monoclinic zirconia (#14), Co-on-Zr substitution (CoZr), charge 0, spin 5/2, about C1 symmetry, nucleus: O with 3 Zr at 2.13 to 2.30 Å and 1 Co at 2.15 Å, 2.15 Å from the atom with the most spin; r2SCAN on HSE06 geometries; ¹⁷O NQCC -1.48 MHz; Voronoi spin population of the atom 0.091 electrons
α-alumina (#167), vanadium-on-Al substitution, charge +1, spin 1/2, about C1 symmetry, nucleus: O with 3 Al at 1.87 to 2.00 Å and 1 V at 2.00 Å, 2.0 Å from the atom with the most spin; r2SCAN on HSE06 geometries; ¹⁷O NQCC 2.71 MHz; Voronoi spin population of the atom 0.016 electrons
monoclinic HfO2 (P21/c), interstitial Rh, charge +2, spin 1/2, about Ci symmetry, nucleus: O with 1 Rh at 2.01 Å and 3 Hf at 2.16 to 2.19 Å, 2.01 Å from the atom with the most spin, mean of 2 alike; r2SCAN on HSE06 geometries; ¹⁷O NQCC -4.70 MHz; Voronoi spin population of the atom 0.000 electrons
bixbyite indium oxide (#206), Mo–Al defect pair (MoIn–AlIn), charge +2, spin 1/2, on the In site with 6 O at a mean 2.18 Å and the In site with 6 O at a mean 2.19 Å, about C1 symmetry, nucleus: O with 1 Mo at 1.94 Å and 3 In at 2.28 to 2.38 Å, 1.94 Å from the atom with the most spin; r2SCAN on HSE06 geometries; ¹⁷O NQCC 2.34 MHz; Voronoi spin population of the atom 0.049 electrons
HfSiO4 (hafnium silicate) (#141), Ti-on-Hf substitution (TiHf), charge -1, spin 1/2, about D2d symmetry, nucleus: O with 1 Si at 1.62 Å and 2 Hf at 2.12 to 2.25 Å, 4.05 Å from the atom with the most spin, mean of 8 alike; hybrid DFT (HSE06) (remark: the sign means little, as η is near 1); ¹⁷O NQCC -2.84 MHz; ηQ 0.93
beta-gallium oxide, S-on-O substitution (SO), charge +3, spin 1/2, on the O site with 3 Ga at a mean 1.91 Å, about C1 symmetry, nucleus: O with 3 Ga at 1.80 to 1.95 Å, 2.96 Å from the atom with the most spin; r2SCAN on HSE06 geometries (remark: this charge is never the stable one); ¹⁷O NQCC 6.30 MHz; Voronoi spin population of the atom 0.042 electrons
alpha-quartz silica, Ir-on-Si substitution (IrSi), charge -1, spin 1, about C2 symmetry, nucleus: O with 1 Si at 1.60 Å and 1 Ir at 1.94 Å, 1.94 Å from the atom with the most spin, mean of 2 alike; r2SCAN on HSE06 geometries (remark: the sign means little, as η is near 1); ¹⁷O NQCC 4.49 MHz
C-type yttrium oxide, H–Ca defect pair (H_i–Ca_Y), charge -1, spin 1/2, on the Y site with 6 O at a mean 2.28 Å, about C1 symmetry, nucleus: O with 4 Y at 2.25 to 2.32 Å, 2.76 Å from the atom with the most spin; r2SCAN on HSE06 geometries (remark: this charge is never the stable one); ¹⁷O NQCC -0.81 MHz; Voronoi spin population of the atom 0.025 electrons
hexagonal lanthanum oxide (#164), Hf–Hf defect pair (HfLa–HfLa), charge +1, spin 1/2, about C1 symmetry, nucleus: O with 1 Hf at 2.02 Å and 3 La at 2.46 to 2.72 Å, part of the defect, 2.02 Å from the atom with the most spin; r2SCAN on HSE06 geometries (remark: this charge is never the stable one); ¹⁷O NQCC 0.92 MHz; Voronoi spin population of the atom 0.010 electrons
ZnO (zinc oxide), Mg–Ag defect pair (MgZn–AgZn), charge 0, spin 1/2, about C1 symmetry, nucleus: O with 3 Zn at 1.95 to 1.96 Å and 1 Ag at 2.23 Å, 2.23 Å from the atom with the most spin; r2SCAN on HSE06 geometries; ¹⁷O NQCC -1.51 MHz; Voronoi spin population of the atom 0.117 electrons
HfZrO4 (HZO) (#7), Y-on-Hf substitution (YHf), polar orthorhombic phase, Hf and Zr in alternate (001) planes, charge +1, spin 1, about C1 symmetry, nucleus: O with 2 Zr at 2.11 to 2.16 Å, 1 O at 2.29 Å and 1 Y at 2.35 Å, 4.38 Å from the atom with the most spin; r2SCAN on HSE06 geometries (remark: a lower, rearranged state exists; the defect's images may have set the spin's place); ¹⁷O NQCC -7.83 MHz; Voronoi spin population of the atom 0.490 electrons
rutile SnO2 (P42/mnm), Re on Sn's site, charge +2, spin 1/2, about D2h symmetry, nucleus: O with 1 Re at 1.90 Å and 2 Sn at 2.21 Å, 1.9 Å from the atom with the most spin, mean of 2 alike; r2SCAN on HSE06 geometries; ¹⁷O NQCC 2.87 MHz; Voronoi spin population of the atom -0.013 electrons
α-quartz GeO2 (P3121), N on O's site next to Y on Ge's site, charge +1, spin 1/2, about C1 symmetry, nucleus: O with 1 N at 1.33 Å and 1 Ge at 1.84 Å, 1.33 Å from the atom with the most spin; r2SCAN on HSE06 geometries (remark: a lower, rearranged state exists); ¹⁷O NQCC -11.4 MHz; Voronoi spin population of the atom 0.270 electrons
h-BN (P63/mmc), O on N's site next to Si on B's site, at the measured lattice, charge -1, spin 1/2, about C1 symmetry, nucleus: O with 2 B at 1.39 to 1.40 Å, part of the defect, 2.37 Å from the atom with the most spin; r2SCAN on HSE06 geometries (remark: this charge is never the stable one); ¹⁷O NQCC -5.37 MHz; Voronoi spin population of the atom 0.080 electrons
tetragonal strontium titanate (#140), Ru-on-Ti substitution (RuTi), charge +1, spin 3/2, about C1 symmetry, nucleus: O with 1 Ru at 1.95 Å, 1 Ti at 1.98 Å and 2 Sr at 2.68 to 2.69 Å, 1.95 Å from the atom with the most spin; r2SCAN on HSE06 geometries (remark: some of the distortion may be the host's own); ¹⁷O NQCC -3.85 MHz; Voronoi spin population of the atom 0.119 electrons
zinc-blende GaAs (F-43m), O on As's site next to S on As's site, charge +1, spin 1/2, about Cs symmetry, nucleus: O with 3 Ga at 2.01 Å, part of the defect, 3.01 Å from the atom with the most spin; r2SCAN on HSE06 geometries (remark: this charge is never the stable one); ¹⁷O NQCC 6.74 MHz; Voronoi spin population of the atom 0.079 electrons